hexagonal Sr2IrIn3 intermetallic [P6_3/mmc, #194] / r²SCAN / colour CIELAB (L*) 78 / colour CIELAB (a*) -2 / colour CIELAB (b*) 2 / colour CIELAB (C*) 2
orthorhombic lanthanum copper arsenide (LaCuAs2) [Fmm2, #42] / r²SCAN / colour CIELAB (L*) 73 / colour CIELAB (a*) -2 / colour CIELAB (b*) -1 / colour CIELAB (C*) 2
orthorhombic strontium lanthanum silver silicide (SrLaAgSi3) [Fmmm, #69] / r²SCAN / colour CIELAB (L*) 72 / colour CIELAB (a*) -2 / colour CIELAB (b*) 2 / colour CIELAB (C*) 2
cubic NbMnFeGa intermetallic [F-43m, #216] / r²SCAN / colour CIELAB (L*) 77 / colour CIELAB (a*) -2 / colour CIELAB (b*) -1 / colour CIELAB (C*) 2
La2Ni4CuAs3 [P-4m2] / r²SCAN / colour CIELAB (L*) 73 / colour CIELAB (a*) 2 / colour CIELAB (b*) 1 / colour CIELAB (C*) 3
V2MoAl [P4/mmm] / r²SCAN / colour CIELAB (L*) 81 / colour CIELAB (a*) -2 / colour CIELAB (b*) -1 / colour CIELAB (C*) 2
YCu2In [P63/mmc] / r²SCAN / colour CIELAB (L*) 72 / colour CIELAB (a*) -3 / colour CIELAB (b*) -1 / colour CIELAB (C*) 3
tetragonal V5W4Rh intermetallic [P4/mmm, #123] / r²SCAN / colour CIELAB (L*) 80 / colour CIELAB (a*) 4 / colour CIELAB (b*) 1 / colour CIELAB (C*) 5
tetragonal BaPdCuGa2 intermetallic [P4/nmm, #129] / r²SCAN / colour CIELAB (L*) 84 / colour CIELAB (a*) 3 / colour CIELAB (b*) 8 / colour CIELAB (C*) 9
tetragonal YFeBC [P4/nmm, #129] / r²SCAN / colour CIELAB (L*) 73 / colour CIELAB (a*) -1 / colour CIELAB (b*) 1 / colour CIELAB (C*) 1
tetragonal La2PdPt3Sn4 intermetallic [P-4m2, #115] / r²SCAN / colour CIELAB (L*) 76 / colour CIELAB (a*) -3 / colour CIELAB (b*) 15 / colour CIELAB (C*) 15
tetragonal ordered SrPt2In1.5Ga0.5 [P-4m2, #115] / r²SCAN / colour CIELAB (L*) 83 / colour CIELAB (a*) 0.00 / colour CIELAB (b*) 11 / colour CIELAB (C*) 11